Calculated properties

reaction SiBrCH3* → CH3* + SiBr* on Si/Ti-terminated C54-TiSi2(131) (axes a < b < c); harmonic transition-state theory on r2SCAN+rVV10//rev-vdW-DF2 (remark: the same calculation in rev-vdW-DF2 missed its lab check on barriers; the saddle has no imaginary mode on a rigid slab; the barrier may be too low, as DFT didn't follow the whole path); log10 kf(200 °C) in s⁻¹ -0.4; log10 kf(300 °C) in s⁻¹ 1.9; log10 kf(400 °C) in s⁻¹ 3.5; log10 of the backward rate constant in site⁻¹ s⁻¹ at 300 °C and unit coverages 7.4
amorphous multicomponent oxide with In, Ga and Zn cations in a mole ratio of 3:2:1, In atom (bonded to 6 O; 3.31 Å from the defect) at interstitial H (charge +1; as a hydroxyl; nearest metals Ga at 2.5 Å, In at 2.6 Å, In at 2.8 Å, In at 3.1 Å and In at 3.3 Å); HSE06 on r2SCAN geometries (remark: such values missed their lab check, which had only other elements; a learned potential made the glass; the sign means little, as η is near 1); ¹¹⁵In quadrupolar coupling constant C_Q 240 MHz
clean (-111)-oriented monoclinic HfO2 surface, surface Hf atom (bonded to 6 O, and to O of the adsorbate; 1.4 Å below the adsorbate-free surface's top heavy atom; one of 2 alike) beside reacted EtCOOH (split into C3H5O2 (on Hf) and H (on O)), areal coverage of 0.76 per square nanometer; r2SCAN ΔSCF on r2SCAN+rVV10 geometries (remark: its lab check passed, but had no case like this; its calibration, in a metal, may not carry over; other products may be lower; less sure for a transition metal in a compound); Hf 4f7/2 BE (vs. E_vac of the adsorbate-free surface, one-point calibration to experiment) 21.56 eV
baddeleyite (zirconia), Ge_{Zr}–Si_{Zr} center, charge -2, atom: Ge with 3 O at 1.89 to 2.32 Å, part of the defect; r2SCAN; ground-state partial charge on germanium from Bader analysis 1.41 e
ZnEt2 adsorbed on GaN(0001), with three F for every four top Ga atoms, coverage 0.95 per nm², reacted: split into ZnC2H5 (on F) and C2H5 (on Ga), 1 Zn-C bond opened; r2SCAN+rVV10 (remark: not checked against measurements; the slab has an unscreened polarization field; other products may be lower); ΔE_ads, reactive, from the gas phase (exothermic < 0) -3.36 eV
the reactant complex of the gas-phase ligand exchange In(C2H5)(CH3)2 + Zn(C2H5)2 → In(C2H5)2(CH3) + Zn(C2H5)(CH3), singlet; PBE0-D3(BJ)//ωB97X-D3(BJ) (remark: not checked against measurements); enthalpy relative to the separated reactants at 298 K -26.6 kJ/mol
bare Cu(111), surface Cu atom (bonded to H and 9 Cu, and to Al of the adsorbate; 0.1 Å above the adsorbate-free surface's top heavy atom; one of 2 alike) beside intact adsorbed AlH3(NEtMe2), coverage 1.14 per nm²; r2SCAN on r2SCAN+rVV10 geometries (remark: at best metastable, as a reacted form is lower); Bader effective charge of copper in the ground state -0.09 e; q_Bader(Cu) with the core hole (hole charge included) 0.45 e
HfSiO4 (I41/amd), La on Hf's site next to N on O's site, charge 0, Cs symmetry, local vibrational mode: the only one, mainly a stretch of Si-N, in a phonon gap; r2SCAN (remark: its lab check passed, but had no case like this); isotopic shift in harmonic frequency on replacing the defect's ¹⁴N with ¹⁵N -21.0 1/cm; isotopic shift Δν in the harmonic approximation (³⁰Si relative to ²⁸Si at a site 1.76 Å from the N of the defect) -5.8 1/cm
H-terminated Ge(001)-(2×1) except at the reaction site, reaction Si2Cl6(g) → Si2Cl5* + Cl* (dissociative adsorption) at the two atoms of one dimer (bare Ge and bare Ge), A = 2.56 nm² per surface cell; transition-state theory on HSE06-D3(BJ)//r2SCAN+rVV10 (remark: r2SCAN+rVV10 missed its lab check on barriers; a barrierless path may exist); log10 of the reaction rate per free site in s⁻¹ from the gas at 1 Torr and 300 °C 2.3; log10 of the reaction rate per free site in s⁻¹ from the gas at 1 Torr and 400 °C 2.0; log10 of the reaction rate per free site in s⁻¹ from the gas at 1 Torr and 500 °C 1.8; log10[k(300 °C)/s⁻¹], starting from the adsorbed state 8.1; log10[k(400 °C)/s⁻¹], starting from the adsorbed state 8.7; log10[k(500 °C)/s⁻¹], starting from the adsorbed state 9.1
five-coordinate site of α-AlF3(01-12), ligand transfer F* + HI → I* + HF, which hands I to a top Al atom (originally bonded to 5 F), surface area of 1.92 nm² per cell; r2SCAN+rVV10 (remark: this method missed its lab check on barriers; a lower path may exist; no saddle was found); activation energy from the adsorbed state 1.38 eV
4H-silicon carbide, Ru_{C}, 4H structure, k site of the C sublattice, charge-neutral defect; HSE06 (partly with r2SCAN force constants) + T-matrix (remark: not checked against measurements; from a small supercell, whose images affect the defect strongly; rough, as it relaxed to another structure than r2SCAN's; that move may be an artifact of one k-point); f_res,min from the phonon scattering phase shifts, sharp or broad resonance 3.5 THz
amorphous multicomponent oxide with In, Ga and Zn cations in a mole ratio of 1:3:6, In atom (with a share of the trapped electrons; neighbours O at 2.12, 2.42 and 2.55 Å; H at 1.90 Å; nearest metal Ga at 2.74 Å; 1.69 Å from the defect) at an O vacancy with one H 2.4 Å away (charge -1; as H on metal; the missing O was bonded to 2 In, 1 Ga and 1 Zn; the metals nearest to the vacant site are In at 1.7 Å, Ga at 1.9 Å, Zn at 2.3 Å, In at 2.6 Å and Zn at 3.4 Å); HSE06 ΔSCF on r2SCAN geometries (remark: not checked against measurements; a learned potential made the glass; it may ionize in a larger cell; metals trap two of the electrons, and in HSE06 such forms are almost never as stable as charge +1; without the cell's charged background, about 0.2 eV higher per unit of positive charge); ΔEB(In 3d) with respect to the pristine-film In average -0.47 eV
W(110)/w-AlN(0001)/W(110) capacitor in short circuit, 8 cation planes thick, bcc W strained to fit the film, abrupt single-domain model, polarized from bottom to top, with one N vacancy in the layer of cation plane 4 from the bottom, one per 42 Å², neutral cell, planes counted from the interface that the polarization points away from; r2SCAN+rVV10 (remark: not checked against measurements); out-of-plane polar cation–anion displacement in cation layer 8 0.67 Å
H interstitial in amorphous In-Sn-Zn-O (In:Sn:Zn = 1:1:1); HSE06 (relaxed in HSE06) + transition-state theory with r2SCAN prefactors (remark: a learned potential made the glass; the activation energy is too high, to judge by measurements on In-Ga-Zn oxides); standard deviation over samples of the activation energy of the defect's diffusivity at charge +1, 100 to 400 °C 0.14 eV
amorphous In-Ga-Zn oxide (In:Ga:Zn = 2:1:2), O atom (bonded to 1 In and 2 Ga; 3.01 Å from the defect) at interstitial H (charge -1; as a hydroxyl; nearest metals Zn at 2.3 Å, Zn at 2.4 Å, In at 2.4 Å, Zn at 2.5 Å and Ga at 3.3 Å); LAK on r2SCAN geometries (remark: such values missed their lab check; a learned potential made the glass; it may ionize in a larger cell; metals trap two of the electrons, and in HSE06 such forms are almost never as stable as charge +1); nuclear quadrupole coupling constant C_Q of ¹⁷O 4.98 MHz
pristine Ru(0001) slab, band of the symmetric Ru-C stretch of CH2 bonded to C and three Ru (mixed with the skeletal bend at Ru bonded to C and 9 Ru; one mode per cell) at the reacting site before the step Et* → CH2=CH2* + H* (earlier: Et is adsorbed alone), in-plane cell area of 1.0 nm²; r2SCAN+rVV10 (remark: such values missed their lab check in r2SCAN+rVV10); ν̃_harm 359 1/cm; ν̃_harm with H replaced by ²H 338 1/cm
H3PO4-promoted aqueous-phase hydrolysis of the Si-Ge linkage in the SiH(OH)2-GeH3 cluster representing SiGe, associative alternative to the lowest reaction path identified, at 1 M etchant with 3 more explicit waters; PBE0-D3(BJ)/SMD//B3LYP-D4 (remark: this method missed its lab check; ωB97M-V's barriers for Ge and SiGe are far above those from measured etch rates); largest free energy barrier at 25 °C measured from the reactants or any preceding minimum 83.3 kJ/mol
diamond cubic Si (Fd-3m), Bi on Si's site next to N on Si's site, in its lowest form at each charge; r2SCAN; P_min (q = 0), lowest principal value of the elastic dipole tensor Pij (P > 0 for expansion) -11.8 eV; intermediate principal elastic dipole component, charge 0 (sign convention: positive = expansive) -11.8 eV; largest principal value of the elastic dipole tensor in charge state 0 (positive for lattice expansion) 8.9 eV
pristine (111) facet of Rh, ordered monolayer of the carboxylic acid C13H23F3O2 (R-COOH → RCOO* + ½ H2, R = 12,12,12-trifluorododecyl), packing density 4.02 molecules/nm², 1 per supercell; optB88-vdW on rev-vdW-DF2 geometries (remark: not checked against measurements; noisy by about 0.05 eV); WF of the uncoated surface 5.46 eV
reaction cod* → cyclo[CH2CH2CHCHCH2CHCHCH]* + H* on Al/Cu-terminated η2-CuAl(001) (axes b < c < a), cod: 1,5-cyclooctadiene; rev-vdW-DF2 (remark: this method missed its lab check); activation energy from the adsorbed reactant 0.92 eV; apparent activation barrier, referenced to the gas-phase reactant -0.46 eV
zinc diffusing through bulk iridium; PBEsol (remark: the same calculation in r2SCAN missed its lab check); activation energy of diffusion, Ea, with any defect formation energy included 4.43 eV
gaseous CoCl2(AsH3), name: (arsine)dichlorocobalt; binary-encounter-Bethe (BEB) theory on G0W0 levels//ωB97X-D3(BJ) (remark: not checked against measurements); ⟨σ_ion v⟩ for Maxwellian electrons at kT_e = 2 eV 3.4e-16 m³/s; ⟨σ_ion v⟩ for Maxwellian electrons at kT_e = 3 eV 3e-15 m³/s; ⟨σ_ion v⟩ for Maxwellian electrons at kT_e = 5 eV 2e-14 m³/s; ⟨σ_ion v⟩ for Maxwellian electrons at kT_e = 10 eV 1e-13 m³/s
Si-N bond breaking by aqueous NH4⁺/HF2⁻ etchant in the Si nitride model cluster Si(NHSiH3)F2-NHSiH3, associative mechanism, 3 additional explicit waters, preformed etchant complex at 1 mol/L; r2SCAN-D4/SMD//B3LYP-D4 (remark: this method missed its lab check; the change with temperature is unreliable; ωB97M-V's Si-N barriers are far below those from measured etch rates); log10(k_Eyring/s⁻¹) per bond at 80 °C with 1 mol/L pre-associated etchant 6.7
ordered Mg0.5Zn0.5Se (P-4m2), Mo_{i}, ordered phase of the alloy; DD-RSH-CAM (remark: a lower state may be missing; this method missed its lab check on levels); emission FWHM at 300 K for hole capture in charge state +1 0.32 eV